Simulation summary

Task: estimate the evGW@r2SCAN result for S substituting for C (site 1 of 2) in 4H-SiC (P63mc) (1 in 16).
Answer: calculated largest Eg near the Fermi energy 1.158 eV and calculated HOMO-LUMO gap 1.158 eV
As measured, undoped SiC (4H, P63mc) has a band gap of 3.26 eV (below 5 K).

Task: estimate the HSE06+D3(BJ) result for a Br_Te center (site 2 of 2) in TaTe2H (R3m) (1 in every 32 substituted).
Answer: calculated largest Eg near the Fermi energy 1.657 eV and calculated HOMO-LUMO gap 0.000 eV

Task: estimate the TM result for a V_Be⁰ center (site 1 of 3) in Zn3CdBe3S7 (R3m) (simulation box of 42 atoms) (remark: doubtful: the moment doesn't fit the electron count, so bands are partly filled on this k-mesh).
Answer: calculated largest Eg near the Fermi energy 1.908 eV and calculated HOMO-LUMO gap 0.000 eV

Task: estimate the DFT-HSE06 result for a Sn_Si center in ZnSiO3 (Ibam) (25% Sn-doped).
Answer: calculated largest Eg near the Fermi energy 4.409 eV and calculated HOMO-LUMO gap 4.409 eV

Task: estimate the DFT-HSE06 result for a Sb_Te center (next to 3 Ga) in a sheet of Ga4In2Te3S3 (1 in every 9 substituted).
Answer: calculated largest Eg near the Fermi energy 1.652 eV and calculated HOMO-LUMO gap 0.000 eV

Task: estimate the DFT-r2SCAN result for a Zn_Pb center in rock-salt PbTe (1 in every 16 substituted).
Answer: calculated largest Eg near the Fermi energy 1.041 eV and calculated HOMO-LUMO gap 1.041 eV
When undoped PbTe (Fm-3m) is measured, the band gap is 0.3 eV (approximate).

Task: estimate the DD-RSH-CAM result for a Li_Ta⁰ center in TaSr3LiO6 (R-3c) (simulation box of 44 atoms) (remark: doubtful).
Answer: calculated largest Eg near the Fermi energy 3.707 eV

Q: What does N12-SX give for a Co_Si center in C40 CrSi2 (P6222) (1 in every 18 substituted) (remark: doubtful: the step to a band edge, which was taken from another method's bands, may not hold here)?
A: The calculated largest Eg near the Fermi energy is 0.217 eV and the calculated HOMO-LUMO gap is 0.217 eV.
Measurements on undoped CrSi2 (C40, P6222) find a band gap of 0.35 eV (thermal gap, resistivity and Hall effect).